{"formula": "GaInO3", "sg": "No. 194", "case": "nitrogen dopant on an oxygen site (N(O)) (3-fold site), 1 of 18 replaced", "xc": "PBE", "substitution energy E_sub [eV]": 4.14}
{"formula": "BiCdO2Br", "sg": "No. 11", "case": "(010)-oriented surface, t_film = 8.4 Å", "xc": "HSE06", "ionization potential [eV]": 7.06}
{"formula": "molybdenum sulfoselenide (MoSeS)", "sg": "No. 164", "case": "isolated sheet, 2 layers thick", "xc": "PW91", "EA [eV]": 4.54}
{"formula": "ordered SnW0.5Mo0.5S4", "sg": "No. 25", "case": "antimony dopant on a tin site (Sb(Sn)) (site 1 of 2), 1 of 4 replaced", "xc": "rVV10", "substitution energy E_sub [eV]": 0.36}
{"formula": "CrTi3N4", "sg": "No. 12", "case": "(010)-oriented surface, t_film = 5.9 Å", "xc": "r2SCAN", "remark": "doubtful", "work function φ [eV]": 3.56}
{"formula": "TaZrC2", "sg": "No. 166", "case": "neutral missing tantalum atom (v(Ta)), periodic cell with 28 atoms", "xc": "r2SCAN", "D(E) averaged from about 0.4 eV below to about 0.4 eV above E_F [states/eV per atom]": 0.221}
{"formula": "Ga5InSe4S2", "sg": "No. 8", "case": "isolated sheet, 2 layers thick", "xc": "LDA", "remark": "doubtful", "ionization potential [eV]": 5.75}
{"formula": "ReMoS2Te2", "sg": "No. 44", "case": "neutral missing tellurium atom (v(Te)) (next to 1 Mo and 2 Re), 24-atom supercell, elemental reference states", "xc": "LAK", "remark": "doubtful: it includes the strain energy of another functional's geometry", "E_f [eV]": 1.51}
{"formula": "TiHf2SrBa2O9", "sg": "No. 65", "xc": "PBEsol", "electron effective mass [mₑ]": 0.73}
{"formula": "Sr3As2O8", "sg": "R-3m", "case": "Ge substituting for As, 1 in 4", "xc": "r2SCAN", "a-axis lattice constant [Å]": 5.585, "unit-cell edge length c [Å]": 20.16, "mean dopant–neighbour distance over the 4 closest atoms [Å]": 1.750, "change in cell volume per atom [%]": 0.348}
{"formula": "In4GaP2As3", "sg": "R3m", "case": "(11-20) surface, 6.3 Å film", "xc": "PBEsol", "EA [eV]": 4.65}
{"formula": "ordered In0.5Ga0.5Se", "sg": "No. 160", "case": "isolated sheet, layer count 1", "xc": "SCAN", "remark": "doubtful", "EA [eV]": 4.16}
{"formula": "alpha-cristobalite germanium(IV) oxide", "case": "silicon dopant on a germanium site (Si(Ge)), 1 of 8 replaced", "xc": "PBE+D3", "calculated max. energy gap near E_F [eV]": 3.666, "calculated highest occupied to lowest unoccupied eigenvalue gap [eV]": 3.666, "measured": "undoped GeO2 (rutile, P42/mnm): band gap = 4.6 eV"}
{"formula": "SnCaTe2", "sg": "No. 123", "xc": "LDA", "atomic volume [Å3/atom]": 30.9}
{"formula": "WTeS", "sg": "C2/m", "case": "sheet, 2 layers", "xc": "PBE+D3(BJ)", "mean NN distance [Å]": 2.506, "out-of-plane distance between the outermost atoms [Å]": 10.54, "average layer spacing d_avg [Å]": 6.628}
{"formula": "InBAs2", "sg": "No. 160", "case": "(11-20)-oriented surface, t_film = 7.5 Å", "xc": "revPBE+D3(BJ)", "γ_surf [J/m2]": 0.44}